{"compound": "theta-Al2O3", "system": "(Si_{Al}–Ga_{Al}) defect complex, charge 0, spin 1/2, on the Al site with 4 O at a mean 1.77 Å and the Al site with 4 O at a mean 1.77 Å, about C1 symmetry, nucleus: O with 1 Si at 1.72 Å and 3 Al at 1.99 to 2.13 Å, 1.72 Å from the atom with the most spin", "method": "DD-PBE0 on HSE06 geometries", "remark": "this charge is never the stable one", "isotropic ¹⁷O hyperfine coupling a [MHz]": -84.1, "axial ¹⁷O hyperfine coupling b (A∥ = a + 2b) [MHz]": -7.41, "quadrupole coupling eQVzz/h of ¹⁷O [MHz]": -3.41, "net spin on the atom (in its Voronoi cell) [electrons]": 0.062}
{"compound": "amorphous multicomponent oxide with In, Ga and Zn cations in a mole ratio of 2:1:3", "system": "In atom (bonded to 5 O; to 6 O without the defect; 2.29 Å from the defect) at an O vacancy holding one H (charge +1; as H on metal; the missing O was bonded to 2 In and 2 Zn; nearest metals Zn at 2.0 Å, In at 2.3 Å, In at 2.3 Å, Zn at 3.0 Å and Zn at 3.1 Å)", "method": "r²SCAN", "remark": "such values missed their lab check, which had only other elements; a learned potential made the glass", "quadrupole coupling C_Q of ¹¹⁵In [MHz]": -148, "field-gradient asymmetry η": 0.85}
{"compound": "substitutional N_O near the interface of SiO2 on a Si3N4 substrate", "system": "0.3 Å into the amorphous Si3N4 from interface 2, at a site bonded to 2 Si", "method": "HSE", "remark": "one site in one model", "net spin moment (charge state -1) [μB]": 0.00, "length of the N atom's shortest bond, to Si (charge state -1) [Å]": 1.604, "intrinsic atomic orbital (IAO) charge of the N atom (charge state -1) [e]": -1.25}
{"compound": "amorphous multicomponent oxide with In, Ga and Zn cations in a mole ratio of 1:1:4", "system": "Zn atom (bonded to 4 O; to 5 O without the defect; 2.79 Å from the defect) at an O vacancy (charge 0; the missing O was bonded to 2 Ga and 2 Zn; nearest metals Ga at 1.5 Å, Ga at 1.6 Å, Zn at 2.5 Å, Zn at 2.8 Å and Zn at 3.3 Å)", "method": "LAK on r2SCAN geometries", "remark": "such values missed their lab check; a learned potential made the glass; includes a lasting rearrangement of the glass", "quadrupole coupling C_Q of ⁶⁷Zn [MHz]": 22.5}